{"formula": "zincblende AlN", "xc": "DD-r²SCANH", "calculated band gap E_g [eV]": 5.46, "lab value": "band gap 5.4 eV (zincblende, indirect)"}
{"formula": "tetragonal BaF2PbSb2Zn2", "sg": "P4mm, #99", "case": "SL with (m, n) = (1, 1)", "xc": "optPBE-vdW", "calculated band gap E_g [eV]": 0.00}
{"formula": "CsBiTe2", "sg": "R3m", "xc": "PBEsol", "remark": "doubtful", "hole effective mass (harmonic mean over directions) [m_e]": 1.533}
{"formula": "trigonal AgRh2", "sg": "P-3m1, #164", "xc": "HSE06", "DOS near E_F (about ±0.4 eV) [states/eV per atom]": 0.732, "shear modulus (VRH average) [GPa]": 80.90, "Young's modulus (Voigt–Reuss–Hill average) [GPa]": 211.8, "elastic stiffness constant C11 [GPa]": 350.6, "elastic stiffness constant C12 [GPa]": 122.0, "elastic stiffness constant C13 [GPa]": 107.1}